Simulation summary

the reaction Al(C2H5)2* + ZrCpCl3* → Al(C2H5)2Cl* + ZrCpCl2* on Al-terminated D023-ZrAl3(110)
functional: harmonic transition-state theory on rev-vdW-DF2
remark: this method missed its lab check on barriers; a reactant or product has no intact minimum; further bonds break past the saddle
log10 of the backward rate constant in s⁻¹ (300 °C, per site at unit coverages): 4.9

the reaction AlH(acac)* → AlH* + acac* on Al/Cu-terminated η2-CuAl(001) (axes b < c < a), acac: acetylacetonate
functional: harmonic transition-state theory on r²SCAN+rVV10//rev-vdW-DF2
remark: the same calculation in rev-vdW-DF2 missed its lab check on barriers; a much lower path may exist; DFT didn't follow the whole path
log10 of the forward rate constant in s⁻¹ (200 °C): -3.9
log10 of the forward rate constant in s⁻¹ (300 °C): -0.6
log10 of the forward rate constant in s⁻¹ (400 °C): 1.7
log10 of the backward rate constant in s⁻¹ (300 °C, per site at unit coverages): 6.1

Fe (Im-3m), in shear on (110) along [001], other stresses relaxed
functional: RPBE
remark: functionals differ widely for this metal
true shear stress (at 21% shear strain): 14.6 GPa

α-Al2O3 (R-3c), F on O's site next to F on O's site, charge -1, spin 1/2, about C1 symmetry, nucleus: O with 4 Al at 1.84 to 2.07 Å, 2.98 Å from the atom with the most spin
functional: PBEsol on HSE06 geometries
remark: this charge is never the stable one
isotropic ¹⁷O hyperfine coupling a: -70.4 MHz
axial ¹⁷O hyperfine coupling b (A∥ = a + 2b): -8.33 MHz
quadrupole coupling eQVzz/h of ¹⁷O: 2.87 MHz
net spin on the atom (in its Voronoi cell): 0.070 electrons

hydrogen incorporated substitutionally at one lattice site 4.0 Å into ferromagnetic cobalt from its (0001) surface, H in a side position in the vacancy, including vacancy formation
functional: RPBE on rescaled rev-vdW-DF2 geometries
remark: the same calculation in rev-vdW-DF2 missed its lab check on pure metals
substitution energy (H taken from gaseous ½ H2, Co returned to ferromagnetic solid Co): 1.85 eV

gaseous CrS3, name: chromium trisulfide
functional: G0W0@ωB97X-D3(BJ)//ωB97X-D3(BJ)
remark: not checked against measurements; spin-contaminated
binding energy of occupied level 7 (counted from the highest, with levels of like energy grouped): 11.2 eV
binding energy of occupied level 8 (counted from the highest, with levels of like energy grouped): 11.4 eV
binding energy of occupied level 9 (counted from the highest, with levels of like energy grouped): 12.0 eV
binding energy of occupied level 10 (counted from the highest, with levels of like energy grouped): 12.1 eV
binding energy of occupied level 11 (counted from the highest, with levels of like energy grouped): 12.2 eV
binding energy of occupied level 12 (counted from the highest, with levels of like energy grouped): 12.2 eV

MoO2Cl2* → MoO2Cl* + Cl* on Mo(321) precovered with 7.2 Cl/nm², slab area 1.11 × 10⁻¹⁴ cm² per cell
functional: harmonic transition-state theory on optB88-vdW//rev-vdW-DF2
remark: the same calculation in rev-vdW-DF2 missed its lab check on clean surfaces' barriers; the layer rearranges into a higher form than its reference, and a lower one may exist; the saddle is mainly another motion than the bond's breaking; may be too fast, as any rise to the separated fragments isn't counted
log10 of the forward rate constant in s⁻¹ (200 °C): 8.1
log10 of the forward rate constant in s⁻¹ (300 °C): 9.0
log10 of the forward rate constant in s⁻¹ (400 °C): 9.6
log10 of the reaction probability per collision from the gas (300 °C, if the layer doesn't block it): 0.0

a rearranged form of bare monoclinic ZrO2(001), after adsorbing 16.8 HF per nm², 1.07 nm² cell
functional: r²SCAN+rVV10
remark: a rebuilt layer, which a real surface needn't reach
mean Bader charge before the modification (lifted surface Zr bonded to 6 F of the added atoms): 2.59 e
mean Bader charge after the modification (lifted surface Zr bonded to 6 F of the added atoms): 2.86 e
mean length of the intact back bonds to O before the modification (lifted surface Zr bonded to 6 F of the added atoms): 1.961 Å
mean length of the intact back bonds to O after the modification (lifted surface Zr bonded to 6 F of the added atoms): 2.252 Å

gaseous TaCl4(hfac), name: tetrachloro(hexafluoroacetylacetonato)tantalum
functional: binary-encounter-Bethe (BEB) theory on Hartree-Fock orbitals with an ωB97M-V threshold
remark: not checked against measurements
electron-impact ionization rate coefficient (Maxwellian electrons, kT = 2 eV): 2.5e-16 m³/s
electron-impact ionization rate coefficient (Maxwellian electrons, kT = 3 eV): 2.7e-15 m³/s
electron-impact ionization rate coefficient (Maxwellian electrons, kT = 5 eV): 2.3e-14 m³/s
electron-impact ionization rate coefficient (Maxwellian electrons, kT = 10 eV): 1.5e-13 m³/s

the aqueous cleavage of the Si-N bond of Si(NH2)2(OH)-NHSiH3 (a cluster model of silicon nitride) by NH2OH (by its O), 3 further explicit waters, etchant at 1 mol/L, associative path
functional: r²SCAN-D4/SMD//B3LYP-D4
remark: this method missed its lab check; no saddle was found, so a constrained structure stands in for it
Gibbs energy of the fourth transition state relative to the separated reactants (Si-N breaks and H transfer, 25 °C): 38.8 kJ/mol

single adsorbed W atom on W(110) surface-alloyed with Au to 25% of the top layer
functional: PBEsol
remark: the same calculation in r2SCAN+rVV10 missed its lab check on metal adatoms; the added element's arrangement is assumed
adsorption energy from the free atom (negative if bound): -7.636 eV

Co_Cu at the θ-CuAl2(001)/TiN(001) CSL interface with Al termination of the θ-CuAl2, one solute per 0.72 nm² of interface, lattice-matched at 1:4 surface cells with a 0° twist, mismatch strain of 0.3% and 0.3% taken up by TiN
functional: PBEsol
remark: the same calculation in r2SCAN missed its lab check; an idealized interface, with no sites tried inside the TiN
Rice-Wang change in the work of separation per solute atom (negative if embrittling) (solute on the CuAl2 fracture surface): 0.24 eV

H-terminated Si(110) (apart from the reaction site), band of the Si-H stretch of SiH bonded to three Si (one mode per cell) beside the reacting site before the step Si2H6(g) → SiH3* + SiH3* (at two bonded surface atoms (bare Si and bare Ge)), computational cell 1.3 nm² in area
functional: r²SCAN+rVV10
mean length of the stretching bonds: 1.496 Å
Cartesian force constant between the bond's two atoms (along the bond): 15.7 eV/Å²

acac loss from adsorbed Rh(C2H4)(acac), giving Rh(C2H4)* + acac*, on Rh(100), acac: acetylacetonate
functional: rev-vdW-DF2
remark: this method missed its lab check
activation barrier from the adsorbed reactant: 0.47 eV

tetragonal SrTiO3 (I4/mcm), Au on Ti's site, charge -1, atom: Sr with 12 O at 2.59 to 3.16 Å, 3.4 Å from the defect
functional: r²SCAN ΔSCF
remark: such values missed their lab check, which had only other elements
core-level Sr 3d binding-energy shift (relative to the perfect crystal): 0.08 eV
initial-state part of the Sr 3d shift (relative to the perfect crystal): 0.09 eV
final-state (screening) part of the Sr 3d shift (relative to the perfect crystal): -0.01 eV

amorphous oxide with a metal composition of In:Ga:Zn = 1:4:1, O atom (of a hydroxyl; neighbours Ga at 2.00 Å (which has 5 O), Zn at 2.00 Å (4 O), Zn at 2.12 Å (4 O); H at 0.981 Å; 0.98 Å from the defect) at interstitial H (charge -1; as a hydroxyl; nearest metals Zn at 2.4 Å, Ga at 2.5 Å, Zn at 2.6 Å, Ga at 2.6 Å and In at 3.1 Å)
functional: r²SCAN ΔSCF
remark: a learned potential made the glass; metals trap two of the electrons, and in HSE06 such forms are almost never as stable as charge +1; includes a lasting rearrangement of the glass; without the cell's charged background, about 0.2 eV higher per unit of positive charge
core-level O 1s binding-energy shift (relative to its element's mean in the defect-free film): 1.10 eV

unsupported 8-cation-layer Hf0.5Zr0.5O2 (101) slab cleaved from the centrosymmetric orthorhombic Pbcn phase, indices defined for lattice constants 4.9, 5.7, 5.2 Å, hafnium and zirconium occupying alternate planes, nothing adsorbed
functional: r²SCAN+rVV10
remark: not checked against measurements; it may have no barrier to the lower form; only metastable; the k-mesh can miss a band edge
electron affinity (from the bulk band edge, face with the lower vacuum level): 2.09 eV

N2O on chlorine-terminated monoclinic HfO2(-111) with terminal and bridging Cl densities of 2.3 and 6.9 per nm², molecularly adsorbed at 0.76 per nm²
functional: r²SCAN+rVV10
net Bader charge on the adsorbate: -0.01 e
vacuum level shift on adsorption: -0.02 eV

AbBcA BaCcB-stacked bilayer Al2Te3 (α-In2Se3 structure) with the tetrahedral sides facing outward, stacking written from the bottom layer up, anion sites capitalized
functional: HSE06 on r²SCAN+rVV10 geometries
remark: not checked against measurements
theoretical band gap: 1.35 eV

SiH3N(CH3)2* → SiH2N(CH3)2* + H* step on Si-terminated NiSi2(111) at a CO precoverage of 7.8 nm⁻², slab area 1.15 × 10⁻¹⁴ cm² per cell
functional: optB88-vdW//rev-vdW-DF2
remark: the same calculation in rev-vdW-DF2 missed its lab check on clean surfaces' barriers; the surface itself rearranges; an adsorbed state may be short-lived; the layer has a lower arrangement that the search missed; the layer is metastable
activation barrier from the adsorbed reactant: 0.82 eV

Mg1 O1, Al_Mg–Vac_Mg pair, charge +1, spin 1, about C2v symmetry, nucleus: O with 6 Mg at 2.08 to 2.16 Å, 2.93 Å from the atom with the most spin, mean of 4 alike
functional: HSE06
isotropic ¹⁷O hyperfine coupling a: -1.18 MHz
axial ¹⁷O hyperfine coupling b (A∥ = a + 2b): -2.66 MHz
quadrupole coupling eQVzz/h of ¹⁷O: -0.72 MHz
field-gradient asymmetry η: 0.50
net spin on the atom (in its Voronoi cell): 0.029 electrons
net s spin on the atom (in its PAW sphere): 0.001 electrons

α-cristobalite SiO2(101) surface with 4.9 single silanol groups per nm², band of the C-H stretch of CH3 bonded to C (mixed with the antisymmetric C-H stretch of CH2 bonded to C and Zn; one mode per cell) at the reacting site after the step Hf-O-H* + ZnEt2 → Hf-O-ZnEt* + C2H6 (earlier: HfCl4 binds at O-H and loses Cl as HCl, then H2O replaces the grafted group's Cl with OH, releasing HCl (three times)), computational cell 1.6 nm² in area
functional: r²SCAN+rVV10
remark: the product may have lower forms
mean length of the stretching bonds: 1.095 Å
Cartesian force constant between the bond's two atoms (along the bond): 29.4 eV/Å²
share of the named motion in the band: 60 %

4H-SiC (P6_3mc, #186), Ga_Si–S_C pair, 4H polytype, charge +1, Cs symmetry, atom: the defect's S, with 3 Si and 1 Ga as neighbours
functional: PBEsol at r²SCAN's lattice
single-atom (Einstein) wavenumber (stiffest axis, with all other atoms held): 415 cm-1

amorphous Ga2O3 containing an F_i defect, fluorine incorporated as fluoride, bridging two gallium atoms at 1.89 and 1.97 Å, defect charge -1
functional: r2SCAN
remark: a learned potential made the glass
highest harmonic wavenumber of the defect's atoms, with the host held: 482 cm-1
Bader charge of that F: -0.79 e